First-principles data

Crystal; Symmetry; System; Functional; Remark; Result
Pd₂Al₃; P-3m1, trigonal; antisite Pd on the Al sublattice, Wyckoff multiplicity 2, site symmetry 3m.; r2SCAN; -; "relaxation volume in a 135-site supercell 1.5 Å³; Bader net charge of the palladium atom in the antisite defect -0.90 e"
diamond cubic Si; -; Os interstitial, energetically preferred configuration in each charge state; DD-r²SCAN; -; "ΔV_rel (q = +1, EF = EV) 1.7 Å³; ΔV_rel (q = +1, EF = EC) -1.0 Å³; (dE_f/dε_∥)_min over orientations, (001) biaxial strain, tension positive, q = +1, EF = E_VBM -29 meV/%; upper bound over defect orientations of the formation energy change per unit tensile biaxial strain in the (001) plane, charge +1, Fermi level at VBM 17 meV/%; dE_f/dε for uniaxial stress ∥ [110] (ε > 0 in tension, q = +1, EF = E_VBM, min. over orientations) -14 meV/%; max. dE_f/dε over orientations (uniaxial stress ∥ [110], tensile ε > 0, q = +1, EF = E_VBM) 8 meV/%"
anatase TiO2; I41/amd; C on O's site next to a vacancy of O, in the lowest form on its migration path; HSE06; "a rival form or path lies close; not checked against measurements"; Ω_rel at q = 0 8.5 Å³
B2 RuAl; -; Co-for-Al substitution; r2SCAN; not checked against measurements; "relaxation volume -1.1 Å³; m_loc (solute) 2.2 μB; ΔM_tot (defective minus pristine cell) 4.2 μB; biaxial strain coefficient of the formation energy, (001) plane, tensile strain positive 16 meV/%; strain derivative of the defect formation energy under uniaxial tension along [100] 5 meV/%"
monoclinic ZrO2; P21/c; Ge on Zr's site next to a vacancy of Zr, in the lowest form on its migration path; r2SCAN; "a rival form or path lies close; an unsure charge correction; not checked against measurements"; "ΔV_rel (q = -4, EF = EV) 12.4 Å³; ΔV_rel (q = -4, EF = EC) 12.0 Å³"
HfO2; Pca21; C on O's site next to F on O's site, in its lowest form at each charge; HSE06; not checked against measurements; "ΔV_rel (q = -1, EF = EV) 7.3 Å³; ΔV_rel (q = -1, EF = EC) 5.9 Å³; biaxial strain coefficient of the formation energy ((001) plane, tensile strain positive) in charge state -1, Fermi energy at the valence-band maximum -108 meV/%; ∂E_form/∂ε for [100] uniaxial loading with free lateral relaxation, tensile strain positive, charge -1, Fermi energy at the VBM -1 meV/%"
B2 NiAl; Pm-3m, cubic; antisite Ni on the Al sublattice; r2SCAN; not checked against measurements; "relaxation volume -3.1 Å³; biaxial strain coefficient of the formation energy, (001) plane, tensile strain positive 25 meV/%; strain derivative of the defect formation energy under uniaxial tension along [100] 8 meV/%"
rutile SnO₂; P4₂/mnm, tetragonal; Sn vacancy neighboring a Ti-for-Sn substitution, lowest-energy state along the hop path; HSE06; not checked against measurements; "ΔV_rel (q = -4, EF = EV) 7.6 Å³; ΔV_rel (q = -4, EF = EC) -27.7 Å³"
CaSi; Cmcm, orthorhombic; Ca interstitial, lowest-energy non-dumbbell interstitial found, in an open site; r2SCAN; -; "relaxation volume in a 96-site supercell 22.3 Å³; Bader charge of the Ca interstitial 0.99 e"
alpha-quartz SiO2; P3221; vacancy of Si next to interstitial Li, in its lowest form at each charge; HSE06; not checked against measurements; "ΔV_rel (q = -2, EF = EV) 13.5 Å³; ΔV_rel (q = -2, EF = EC) -20.2 Å³"
Al₅W; P6₃22, hexagonal; antisite Al on the W sublattice; r2SCAN; -; relaxation volume in a 216-site supercell 6.2 Å³
C11b MoSi₂; -; Mo vacancy; RPBE; not checked against measurements; "relaxation volume -3.0 Å³; biaxial strain coefficient of the formation energy, (001) plane, tensile strain positive 94 meV/%; strain derivative of the defect formation energy under uniaxial tension along [100] 35 meV/%"
Al; Fm-3m; Ti on Al's site; r2SCAN; -; "relaxation volume in a 216-site supercell 1.2 Å³; minimum interatomic distance between the defect atom and Al 2.81 angstrom"
bixbyite In₂O₃; -; Au interstitial, lowest-energy state along the hop path; PBEsol; not checked against measurements; "ΔV_rel (q = +1, EF = EV) 18.6 Å³; ΔV_rel (q = +1, EF = EC) 23.9 Å³"
InGaZnO₄; P2/m, monoclinic; P-for-O substitution, ordered cation arrangement, most stable geometry at each charge q; HSE06; not checked against measurements; "ΔV_rel (q = +1, EF = EV) 20.3 Å³; ΔV_rel (q = +1, EF = EC) 24.0 Å³; biaxial strain coefficient of the formation energy ((001) plane, tensile strain positive) in charge state +1, Fermi energy at the valence-band maximum 20 meV/%; ∂E_form/∂ε for [100] uniaxial loading with free lateral relaxation, tensile strain positive, charge +1, Fermi energy at the VBM 2 meV/%"
α-GaN; -; Sr-for-Ga substitution, energetically preferred configuration in each charge state; HSE06; not checked against measurements; "Ω_rel at q = 0 15.4 Å³; formation energy sensitivity to equibiaxial tensile strain in the (001) plane for the defect with charge 0, ∂E_form/∂ε -323 meV/%; strain sensitivity of the defect formation energy under [100] uniaxial tensile stress, signed minimum over orientations (q = 0) -115 meV/%; dE_f/dε for uniaxial stress ∥ [100] (ε > 0 in tension, q = 0, max. over orientations) -100 meV/%"
theta-CuAl₂; -; S-for-Al substitution; r2SCAN; not checked against measurements; "relaxation volume 1.5 Å³; biaxial strain coefficient of the formation energy, (001) plane, tensile strain positive 59 meV/%; strain derivative of the defect formation energy under uniaxial tension along [100] 19 meV/%"
alpha-Al₂O₃; -; N interstitial, lowest-energy state along the hop path; HSE06; not checked against measurements; "ΔV_rel (q = -3, EF = EV) 15.8 Å³; ΔV_rel (q = -3, EF = EC) -8.8 Å³"
4H-SiC; P6₃mc, hexagonal; Ag-for-Si substitution, energetically preferred configuration in each charge state; HSE06; "the spin is unsure; not checked against measurements"; "ΔV_rel (q = -1, EF = EV) 9.2 Å³; ΔV_rel (q = -1, EF = EC) 8.8 Å³; biaxial strain coefficient of the formation energy ((001) plane, tensile strain positive) in charge state -1, Fermi energy at the valence-band maximum -134 meV/%; ∂E_form/∂ε for [100] uniaxial loading with free lateral relaxation, tensile strain positive, charge -1, Fermi energy at the VBM -53 meV/%"
zinc-blende Si₀.₅Ge₀.₅; -; W interstitial, alloy with ordered site occupancies, energetically preferred defect structure taken separately for each charge; DD-r²SCAN; not checked against measurements; "Ω_rel at q = 0 4.9 Å³; formation energy sensitivity to equibiaxial tensile strain in the (001) plane for the defect with charge 0, ∂E_form/∂ε -35 meV/%; ∂E_form/∂ε for [110] uniaxial loading with free lateral relaxation, tensile strain positive, charge 0 -17 meV/%"
zinc-blende InP; F-43m; interstitial O, in the lowest form on its migration path; r2SCAN; this method missed its lab check; Ω_rel at q = 0 13.8 Å³
Mo₃Si; Pm-3n, cubic; N interstitial; r2SCAN; -; "relaxation volume in a 216-site supercell 9.9 Å³; minimum interatomic distance between the defect atom and Si 1.69 angstrom; Q_Bader(N), defect atom -1.84 e"
α-quartz GeO₂; P3₁21, trigonal; O vacancy neighboring a F-for-O substitution, lowest-energy state along the hop path; HSE06; "a rival form or path lies close; not checked against measurements"; "ΔV_rel (q = +1, EF = EV) -11.6 Å³; ΔV_rel (q = +1, EF = EC) -2.6 Å³"
NiSi2; Fm-3m; S on Ni's site; r2SCAN; not checked against measurements; "relaxation volume 12.7 Å³; biaxial strain coefficient of the formation energy, (001) plane, tensile strain positive -78 meV/%; strain derivative of the defect formation energy under uniaxial tension along [100] -23 meV/%"